Computed values

We ran r2SCAN on the lanthanum monosilicide/silicon (001) interface and found that its specific interfacial energy is 0.630 J m⁻².
We ran r2SCAN on CoGa on InP(001) and found that its specific interfacial energy is 0.840 J m⁻².
When the hafnium monosilicide/indium arsenide (110) interface is calculated with r2SCAN, the specific interfacial energy is 0.838 J m⁻².
We ran r2SCAN on YAs on GaSb(110) and found that its specific interfacial energy is 0.105 J m⁻².
We ran r2SCAN on the tungsten/boron phosphide (001) interface and found that its specific interfacial energy is 1.46 J m⁻².
When the potassium/gallium antimonide (110) interface is calculated with r2SCAN, the specific interfacial energy is -0.629 J m⁻².
When the Rh<sub>2</sub>Si/AlGaSb<sub>2</sub> (001) interface is calculated with r2SCAN, the specific interfacial energy is 0.315 J m⁻².
We ran r2SCAN on the pentatitanium trisilicide/InAlP<sub>2</sub> (110) interface and found that its specific interfacial energy is 0.582 J m⁻².
When the erbium/cadmium telluride (001) interface is calculated with r2SCAN, the specific interfacial energy is -1.45 J m⁻².
When the erbium monosilicide/silicon (001) interface is calculated with r2SCAN, the specific interfacial energy is 1.04 J m⁻².
When the Zr<sub>5</sub>Si<sub>3</sub>/aluminum antimonide (001) interface is calculated with r2SCAN, the specific interfacial energy is 0.581 J m⁻².
When the scandium/silicon (001) interface is calculated with r2SCAN, the specific interfacial energy is -2.00 J m⁻².